Simulation summary

- alpha-alumina (R-3c), La-for-Al substitution paired with a missing O atom, charge +1, spin 1/2, about C1 symmetry, nucleus: Al with 5 O at 1.78 to 2.00 Å, 2.94 Å from the atom with the most spin: HSE06 (remark: the sign means little, as η is near 1) ²⁷Al quadrupolar coupling constant 4.07 MHz, asymmetry parameter η 0.90